Simulation summary

Compound	Symmetry	System	Method	Remark	Result
B19 TiPd	Pmma	-	BEEF-vdW	-	lowest zone-centre optic mode frequency (negative when imaginary) 72.37 1/cm
Sr$_{3}$MgIn$_{2}$	P4/mmm, #123	-	GGA-PBEsol	-	basal-plane ρλ 15.22 10⁻¹⁶ Ω m²; c-axis resistivity–mean free path product 19.51 10⁻¹⁶ Ω m²; ν (Hill average) 0.253; v$_{L}$ (polycrystal) 3.355 km s⁻¹; aggregate shear-wave velocity V$_{S}$ 1.929 km s⁻¹; Debye temperature (elastic) 198.6 K
CsTiO$_{6}$Cl	P312, #149	under biaxial strain of +2.4% in the (0001) plane, other dimensions fixed	LDA	-	calculated E$_{g}$ (direct) 1.054 eV
La4Mg3Ga	R-3m	+1.5% uniaxial strain along [1-100]	HSEsol	-	calculated E$_{g}$ 0.00 eV
Sn$_{2}$Ge$_{2}$SSe$_{3}$	Pm, #6	+3% isotropic strain within the (001) plane	r2SCAN+rVV10	-	a-axis length 4.673 angstrom; lattice parameter b 4.034 angstrom; unit-cell edge length c 10.96 angstrom; ρ$_{calc}$ 5.240 g/cm3; average nearest-neighbour interatomic distance 2.607 angstrom; shortest Sn–neighbor distance in the first coordination shell 2.617 angstrom
ZnAsI	Cmcm, #63	-	r2SCAN+D3(BJ)	-	volume per atom 29.2 Å³ per atom
SrPbHgO2ICl	Cm	-	GGA-PBEsol	-	volume per atom 23.9 Å³ per atom
Y$_{2}$TiAlC	P4/mmm, #123	-	HSE	-	calculated E$_{g}$ 0.00 eV
SrTiIrGa	F$\bar{4}$3m, #216	-	GGA-PBEsol	-	K$_{0}$ 118 GPa
Pt$_{2}$Al$_{3}$	P$\bar{3}$m1, #164	-	GGA-PBEsol	-	C$_{33}$ 312.7 GPa; C$_{44}$ 84.87 GPa; ν (Hill average) 0.288; v$_{L}$ (polycrystal) 5.295 km s⁻¹; aggregate shear-wave velocity V$_{S}$ 2.886 km s⁻¹; Debye temperature (elastic) 381.5 K
Na$_{2}$LiN$_{9}$	C2/m, #12	-	r2SCAN+D3(BJ)	-	calculated E$_{g}$ 4.43 eV
HfAu$_{2}$Cu	P4/mmm, #123	at the lattice parameters of TaAu$_{2}$Cu	mBEEF	-	calculated E$_{g}$ 0.00 eV
GaAl$_{2}$As$_{2}$Sb	I$\bar{4}$m2, #119	uniaxial strain ∥ [100]: +2.25%, transverse dimensions constant	GGA-PBEsol	-	E$_{strain}$ 4.360 meV per atom; σ (uniaxial, tension positive) 2.508 GPa
Pb$_{3}$SnSe$_{3}$Te	R3m, #160	-	MACE-MPA-0 (machine-learned potential)	without LO-TO splitting	highest phonon wavenumber at q = 0 (without LO–TO splitting) 166 1/cm
MnRh$_{2}$Al$_{3}$	P4/mmm, #123	-	HISS	-	calculated E$_{g}$ 0.00 eV
Mg$_{3}$CdO$_{4}$	P3m1, #156	-	GGA-PBEsol	-	volume per atom 12.9 Å³ per atom
Ba$_{3}$Ca	P$\bar{6}$m2, #187	-	HSE	doubtful	average Fermi velocity 2.049 10⁵ m/s
Pb$_{2}$SeTe	R3m, #160	-	PET-MAD-S 1.6 (machine-learned potential)	-	volume per atom 42.5 Å³ per atom
Mg$_{4}$ZrAg	P4/mmm, #123	-	MACE-MPA-0 (machine-learned potential)	-	K$_{0}$ 52 GPa
CaNiAgSi$_{2}$	I$\bar{4}$m2, #119	-	PET-OMat-S (machine-learned potential)	-	arithmetic mean of the Voigt and Reuss shear moduli 41.19 GPa; E$_{VRH}$ 107.8 GPa; C$_{11}$ 142.4 GPa; C$_{12}$ 49.92 GPa; C$_{13}$ 77.66 GPa; C$_{33}$ 155.9 GPa
Na2LiRhH6	P-3m1	-	RS-DDH	-	calculated E$_{g}$ 5.36 eV
L12 Ni$_{3}$Sn	-	+1.5% isotropic strain within the (001) plane	r²SCAN	-	near-Fermi-level density of states (DOS, window half-width ≈ 0.2 eV) 0.656 states/eV per atom; average Fermi velocity 1.529 10⁵ m/s; E$_{strain}$ 4.320 meV per atom; mean in-plane stress (negative in compression) 3.626 GPa
LaY$_{3}$O$_{4}$F$_{4}$	I4mm, #107	-	SevenNet-l3i5+D3(BJ) (machine-learned potential)	-	K$_{0}$ 120 GPa
Pb$_{5}$SSe$_{3}$Te	R3m, #160	-	r²SCAN	-	a-axis length 4.390 angstrom; unit-cell edge length c 53.72 angstrom; ρ$_{calc}$ 7.960 g/cm3; average nearest-neighbour interatomic distance 3.080 angstrom
MgAuIn	F-43m	-	LDA	without LO-TO splitting	highest phonon wavenumber at q = 0 (without LO–TO splitting) 213 1/cm
ZnSc$_{2}$Zr	P4/mmm, #123	-	HSE	-	near-Fermi-level density of states (DOS, window half-width ≈ 0.2 eV) 0.701 states/eV per atom; average Fermi velocity 2.823 10⁵ m/s
CdHg$_{3}$S$_{3}$Te	R3m, #160	-	GGA-PBEsol	-	formation enthalpy -0.26 eV/atom
Ti$_{4}$S$_{3}$Se$_{3}$Te$_{2}$	P3m1, #156	-	HSE	doubtful: it includes the strain energy of another functional's geometry	formation enthalpy -1.22 eV/atom
LaCu2Zn3	P6/mmm	-	SevenNet-l3i5 (machine-learned potential)	-	arithmetic mean of the Voigt and Reuss shear moduli 29.42 GPa; E$_{VRH}$ 78.38 GPa; C$_{11}$ 111.6 GPa; C$_{12}$ 56.25 GPa; C$_{13}$ 60.33 GPa; C$_{33}$ 124.1 GPa
CaMgCd$_{2}$O$_{4}$	Cmmm, #65	-	v2-sregTM	-	electron band mass 0.20 m_0
Mg2SeTe	P3m1	at 3 GPa	r²SCAN	without LO-TO splitting	highest phonon wavenumber at q = 0 (without LO–TO splitting) 323 1/cm
La$_{2}$AlSi$_{2}$	Immm, #71	-	GGA-PBEsol	-	near-Fermi-level density of states (DOS, window half-width ≈ 0.2 eV) 0.766 states/eV per atom; arithmetic mean of the Voigt and Reuss shear moduli 48.35 GPa; E$_{VRH}$ 119.7 GPa; unscreened plasma energy averaged over polarisation directions 3.595 eV; (ρλ)_avg over directions 15.39 10⁻¹⁶ Ω m²; ν (Hill average) 0.237